Simulation summary

An O atom (bonded to 1 Ga and 2 Zn; 2.59 Å from the defect) at an O vacancy (charge 0; the missing O was bonded to 1 In, 1 Ga and 1 Zn; nearest metals Ga at 1.6 Å, In at 1.8 Å, Zn at 1.9 Å, Zn at 3.1 Å and Zn at 3.1 Å) in low-density a-InGaZnO4 (ρ = 5.53 g/cm³) was studied in r2SCAN (remark: not checked against measurements; a learned potential made the glass; includes a lasting rearrangement of the glass; with the core hole its sign may differ), where its initial-state O 1s binding-energy shift (relative to its element's mean in the defect-free film) equals -0.23 eV and its initial-state O 1s binding-energy shift (relative to the same atom without the defect) equals 0.06 eV.